{"compound": "glassy ZnSnO3", "system": "reaction Zn-O + H2O → Zn-OH + H-O of one molecule with one Zn-O bond, lowest found in a search over such bonds", "method": "rev-vdW-DF2 on r²SCAN+rVV10 geometries", "remark": "barely checked against measurements; a learned potential made the glass; probably about 0.2 eV too low, to judge by coupled cluster on molecules; the search is unsure in glasses with a metal; includes a lasting rearrangement of the glass", "reaction barrier measured from the free molecule and the empty glass [eV]": 0.35}
{"compound": "Ge(100)-(2×1) fully covered by OH–Ge–Ge–H dimers, all oriented the same way within the row", "system": "etch step (*Ge)2(*GeH)Ge(OH) + HCl(g) → (*Ge)(*GeH)GeCl(OH) + *GeH (HCl breaking the Ge-Ge back bond), at the Ge that starts bonded to O at 1.80, Ge at 2.44, Ge at 2.45 and Ge at 2.52 Å, whose 2.45 Å bond breaks, 1.28 nm² cell", "method": "r²SCAN+rVV10", "remark": "this method missed its lab check on barriers; a higher saddle may lie on the way; a lower path may exist; the saddle covers only a later part of the step", "transition-state energy relative to the separated reactants [eV]": 1.39}